Calculated properties

crystal & symmetry & case & method & remark & ²⁹Si a_iso [MHz] & anisotropic HF interaction constant b for ²⁹Si (defined by A∥ = a + 2b) [MHz] \\
\hline
4H-SiC & P63mc, hexagonal & B(Si)-Mg(Si), 4H polytype, charge -1, spin 1, on the quasi-cubic site of Si and the quasi-cubic site of Si, about C1 symmetry, nucleus: Si with 4 C at 1.88 to 1.90 Å, 1.88 Å from the atom with the most spin & r2SCAN on HSE06 geometries & the ground state is unsure; the isotropic part lacks core polarization & 15.9 & -0.51 \\
diamond cubic Si & - & Se(Si)-Cl(i), charge 0, spin 1/2, about Cs symmetry, nucleus: Si with 4 Si at 2.36 to 2.37 Å, 5.84 Å from the atom with the most spin, mean of 2 alike & HSE06 & probably depends on the cell's size; sensitive to the k-mesh; the isotropic part lacks core polarization & -21.6 & -0.20 \\